Computed values

Task: estimate the HSE result for a C_O-N_O pair in α-aluminium oxide (R-3c, rhombohedral) (charge +1, spin 1, about C1 symmetry, nucleus: Al with 4 O at 1.75 to 2.18 Å, 1 N at 1.90 Å and 1 C at 2.02 Å, 2.02 Å from the atom with the most spin) (remark: the ground state is unsure; the isotropic part lacks core polarization).
Answer: ²⁷Al principal hyperfine constant A_ii (smallest in magnitude) -12.8 MHz, ²⁷Al principal hyperfine constant A_ii (middle in magnitude) -24.1 MHz and principal ²⁷Al hyperfine coupling of largest magnitude -25.9 MHz